DFT results

* Ga vacancy near the Al₂O₃/In₀.₅Ga₀.₅As(110) interface, 1.0 Å into the In₀.₅Ga₀.₅As from interface 1, the upper (110) face of In₀.₅Ga₀.₅As against Al₂O₃, site bonded to 3 As + 1 O: HISS (remark: one site in one model; a metastable level in HSE06; the defect moves or rebonds away from this site; includes a wider rearrangement of the stack; not converged with the cell's size; the same calculation in HSE06 missed its lab check) E(+1/0) − E_V, with E_V of In₀.₅Ga₀.₅As 0.62 eV
* near-interface V_As in a pseudomorphic In₀.₅Al₀.₅As/In₀.₅Ga₀.₅As(001) heterostructure, 6.6 Å deep in In₀.₅Ga₀.₅As from interface 1, site coordinated by 2 Ga and 2 In: HSE (remark: one site in one model; one charge is only metastable; this method missed its lab check) E(+3/+1) − E_V, with E_V of In₀.₅Ga₀.₅As -0.29 eV, thermodynamic transition level (+3/+1), energy below the conduction band edge of In₀.₅Ga₀.₅As 0.80 eV, E(+3/+1) − E_V, with E_V of In₀.₅Al₀.₅As -0.06 eV, thermodynamic transition level (+3/+1), energy below the conduction band edge of In₀.₅Al₀.₅As 1.40 eV, E(+2/+1) − E_V, with E_V of In₀.₅Ga₀.₅As -0.58 eV, thermodynamic transition level (+2/+1), energy below the conduction band edge of In₀.₅Ga₀.₅As 1.09 eV
* Ga vacancy (V_Ga) near the heterojunction of pseudomorphic In₀.₅Ga₀.₅As with InP(001), 8.1 Å into the In₀.₅Ga₀.₅As from interface 1, site bonded to 4 As: HISS (remark: one site in one model; a metastable level in HSE06; the defect moves or rebonds away from this site; a broken-symmetry spin state; the same calculation in HSE06 missed its lab check) E(0/-1) − E_V, with E_V of In₀.₅Ga₀.₅As 0.60 eV